Computed values

| compound | system | functional | remark | result |
|---|---|---|---|---|
| aqueous conversion of [Hf(C2H3NO2)(OH)4]²⁻ (distorted octahedral, singlet, ligand bound by 1 O on N and 1 carbonyl O) to [Hf(C2H4NO2)(OH)5]²⁻ (octahedral, singlet, ligand bound by 1 O on N, protonated at amide N) | balanced by liquid water; ligand, in any protonation state: acetohydroxamate | ωB97M-V/SMD//B3LYP-D4 with no outer waters | not checked against measurements | standard Gibbs free energy change at 25 °C 13.8 kJ/mol |
| reaction Rh(MeCp)(chd)* + O* → Rh(chd)* + cyclo[C(CH3)(O)CHCHCHCH]* on Rh(100) | chd: 1,3-cyclohexadiene | r2SCAN+rVV10//rev-vdW-DF2 | the same calculation in rev-vdW-DF2 missed its lab check; an adsorbed state has a lower form, perhaps behind a barrier; the path may rise further; only an estimate, as no saddle converged | barrier height from the separately adsorbed reactants 0.45 eV |